formula; space group; system; experiment; theory; remark; result
Ru2AlSn; P4/mmm; -; -; DFT-PBEsol; -; calculated band gap 0.00 eV
InHgBi2P2 (indium mercury bismuth phosphide); Pm; at the lattice parameters of InHgBi2As2; -; SOGGA; -; density of states within about 0.2 eV of the Fermi level 0.427 states/eV per atom
Cd2RbBO3Cl2; R32; -; -; DFT (LDA); -; volume 23.5 Å³ per atom
ScVN2 (scandium vanadium nitride); R-3m; -; -; DFT-PBEsol; -; "density of states within about 0.2 eV of the Fermi level 0.450 states/eV per atom; mean Fermi velocity 3.509 10⁵ m/s; shear modulus (Hill average) 191.9 GPa; Young's modulus (Hill average) 467.0 GPa; elastic constant C11 516.5 GPa; elastic constant C12 139.4 GPa"
Sr2Au3Pb; R-3m; -; -; DFT (LDA); doubtful: it includes the strain energy of another functional's geometry; energy of formation -0.53 eV per atom
MgZnO2; Pmmn; +3% biaxial strain in the (100) plane, other dimensions held; Mg0.5Zn0.5O (alloy): band gap = 4.5 eV (film, metastable solid solution); DFT (LDA); -; calculated band gap 2.10 eV
Ir2Rh2Cu intermetallic; Cm; at 5 GPa; -; DFT-PBEsol; -; lowest optical phonon at the zone centre (negative if imaginary) 150.0 cm⁻¹
HgMg6Se3Te4; R3m; -; -; DFT-PBEsol; -; energy of formation -0.86 eV per atom
AlBN2; Pm; at 5 GPa; -; r²SCAN+rVV10; -; "lowest optical phonon at the zone centre (negative if imaginary) 293.6 cm⁻¹; mean lattice thermal conductivity at 300 K 83.03 W/(m K); mean lattice thermal conductivity at 300 K with a single isotope of each element 84.07 W/(m K)"
Sc5Nb2O12 (scandium niobium oxide); C2/m; -1% isotropic strain within the (100) plane; -; DFT-r2SCAN; -; "longest distance from Sc to its first shell of neighbours 2.394 Å; strain normal to the (100) plane 0.933 %"
Al2STe2; Imm2; at the lattice parameters of Ga2STe2; -; DD-r²SCANH; -; calculated smallest direct gap 3.752 eV
BaSnN2 (barium tin nitride); I-42d; -; -; DFT-r2SCAN; -; calculated band gap 1.92 eV